vdW-DF3-opt2 predicts that InAl3As4 (Amm2, #38) (remark: doubtful: it includes the strain energy of another functional's geometry) has an energy relative to the Pmm2 ordering of 7.531 meV atom⁻¹.

SCAN predicts that TaNb3N4 (Cm, #8) (remark: doubtful: it includes the strain energy of another functional's geometry) has an energy relative to the Pmm2 ordering of -0.720 meV atom⁻¹.

rSCAN gives Ga2Al2AsSb3 (Fmm2, #42) (chemically ordered, Amm2) (remark: doubtful: it includes the strain energy of another functional's geometry) an energy relative to the Pmm2 ordering of -3.017 meV atom⁻¹.